Simulation summary

| Crystal | Space group | System | Theory | Remark | Result | experiment |
|---|---|---|---|---|---|---|
| Au3Pd intermetallic | #139 | - | PBEsol+DMFT | - | largest persistent d-electron local moment in the paramagnet 0.018 μB; maximum equal-time d-shell moment 0.623 μB; mass enhancement m*/m 1.013 | - |
| L12 PtNi3 | Pm-3m | +1% biaxial strain in the (111) plane | WC | - | magnetization M 0.59 μB/atom | unstrained PtNi3 (Cu3Au type, Pm-3m): saturation moment per atom = 0.415 μB (0 K, ordered state) |
| Ta3Ir4Co intermetallic | #123 | - | MACE-MPA-0 (machine-learned potential) | - | formation energy -0.40 eV per atom | - |
| Ba2LaCoO6 | Fm-3m | +2% biaxial strain in the (001) plane, other dimensions held | PBEsol | - | computed energy band gap 0.00 eV | - |
| strontium magnesium selenide (Sr2MgSe3) | #164 | - | HSE06 | - | density ρ 4.466 g/cm3; mean distance to the closest neighbouring atom 2.963 Å; unit-cell parameter a 4.243 Å; c-axis lattice parameter 10.41 Å; average nearest-neighbor distance at the 6-coordinate Se site 3.006 Å | - |
| Zr2HgAl intermetallic | #65 | - | PET-OMat-S (machine-learned potential) | - | B_0 102 GPa | - |
| lanthanum oxide (La3O) | #167 | - | MACE-MPA-0 (machine-learned potential) | without LO-TO splitting | top zone-centre optical mode 214 cm^-1 | - |
| indium gallium aluminum phosphide (In4GaAlP6) | #8 | - | PET-MAD-S 1.6 (machine-learned potential) | - | volume per atom 23.8 Å³/atom | - |